Compound; Case; Method; Remark; ε⊥^S (static, E ⊥ c); εzz (static, z ∥ c) at constant strain
calcium- and niobium-codoped wurtzite GaN, with 8.33% and 4.17% of cation sites occupied, respectively; fully relaxed, single Ga42Ca4Nb2N48 SQS; DFT-HSE06; not checked against measurements; 10.06; 11.30
beryllium- and germanium-codoped wurtzite GaN, with 4.17% and 4.17% of cation sites occupied, respectively; fully relaxed, single Ga44Be2Ge2N48 SQS; DFT-PBEsol; not checked against measurements; 10.18; 11.27